Within r2SCAN meta-GGA, Sb on Ca's site in CaF2 [Fm-3m] (remark: this charge state isn't settled) is found to have a distance from the Sb atom to its nearest neighbour, Ca (charge -5) of 3.19 Å and a displacement of the Sb atom from the lattice site (charge -5) of 0.94 Å.